Calculated properties

We ran r2SCAN on Gd12Nb3PO28 [C2/m] and found that its formation energy is -3.49 eV per atom.
We ran r2SCAN on Pd<sub>6</sub>GaSe<sub>2</sub> [I4mm] and found that its formation energy is -0.37 eV per atom.
We ran r2SCAN on Ba<sub>2</sub>Al<sub>7</sub>Si [P4mm] and found that its formation energy is -0.28 eV per atom.
When ordered PbZr<sub>0.4</sub>Ti<sub>0.6</sub>O<sub>3</sub> [Pmm2] is calculated with r2SCAN, the formation energy is -2.61 eV per atom.